DFT results

crystal; space group; theory; remark; mixing enthalpy with respect to P-1 Bi4O7 and P-1 Sb4O7 [meV atom⁻¹]
triclinic Bi3Sb5O14; No. 1; r2SCAN; doubtful: the cell and its end members may not have kept one structure; 25.23